DFT results

hydroxylated monoclinic HfO2(-111), with 2.3 terminal OH and 2.3 bridging OH per nm², S atom (in F3S; bonded to 3 F, and to O of the surface) of reacted SF4 (split into F3S (on O) and F (on Hf)), coverage 0.76 per nm² by PBEsol ΔSCF on r2SCAN+rVV10 geometries (remark: its lab check passed, but had no case like this; other products may be lower; less sure, as electrons probably drifted into a level that the hole pulls down) -> S 2p3/2 core-level binding energy (CLBE, from the surface's pre-adsorption vacuum level, aligned to one measured peak) 173.91 eV
OH-terminated m-ZrO2(-111) (4.5 bridging OH nm⁻²), S atom (bonded to H and C, and to Zr of the surface; donating an H bond to O) of intact adsorbed MeSH, coverage 0.75 × 10¹⁴ cm⁻² by PBEsol ΔSCF on r2SCAN+rVV10 geometries (remark: its lab check passed, but had no case like this; at best metastable, as a reacted form is lower) -> S 2p3/2 core-level binding energy (CLBE, from the surface's pre-adsorption vacuum level, aligned to one measured peak) 168.49 eV
hydroxylated wurtzite ZnO(0001) with a bridging OH density of 5.6 × 10¹⁴ cm⁻², S atom (bonded to 2 H, and to Zn of the surface) of intact adsorbed H2S, coverage 0.92 × 10¹⁴ cm⁻² by r2SCAN ΔSCF on r2SCAN+rVV10 geometries (remark: its lab check passed, but had no case like this; the slab has an unscreened polarization field; the slab's own field lowers the top's lines by roughly 0.2 eV against the substrate's; at best metastable, as a reacted form is lower; a bond of the surface opens) -> S 2p3/2 core-level binding energy (CLBE, from the surface's pre-adsorption vacuum level, aligned to one measured peak) 167.86 eV
chlorinated rutile TiO2(110), with 2.6 terminal Cl and 2.6 bridging Cl per nm², S atom (bonded to H and C, and to Ti of the surface; donating an H bond to O) of intact adsorbed EtSH, coverage 0.87 per nm² by HSE06 ΔSCF on r2SCAN+rVV10 geometries (remark: its lab check passed, but had no case like this) -> S 2p3/2 core-level binding energy (CLBE, from the surface's pre-adsorption vacuum level, aligned to one measured peak) 169.48 eV
pristine p(2×2)-reconstructed Ge(100) with buckled dimers, S atom (in F2S; bonded to 2 F, and to Ge of the surface) of reacted SF4 (split into F2S (on Ge) and 2 × F (on Ge)), coverage 0.78 × 10¹⁴ cm⁻² by PBEsol ΔSCF on r2SCAN+rVV10 geometries (remark: its lab check passed, but had no case like this; other products may be lower; less sure, as electrons probably drifted into a level that the hole pulls down) -> S 2p3/2 core-level binding energy (CLBE, from the surface's pre-adsorption vacuum level, aligned to one measured peak) 170.31 eV
Al2O3-covered, arsenic-terminated In0.5Ga0.5As(001), added S atom (bonded to 1 As at 2.39 Å, 1 Ga at 2.52 Å and 1 In at 2.54 Å; 1.3 Å into the In0.5Ga0.5As from the interface) at an As dangling bond (backed by one As, one Ga and one In) with S in place of the As (charge 0; 1.3 Å into the In0.5Ga0.5As from the interface) in a stack by PBEsol ΔSCF on HSE06 geometries (remark: atoms' shifts narrowly missed their lab check; one small model of the interface; the alloy is an ordered stand-in) -> sulfur 2p3/2 core-electron binding energy (ref. In0.5Ga0.5As VBM, single-line experimental calibration) 161.84 eV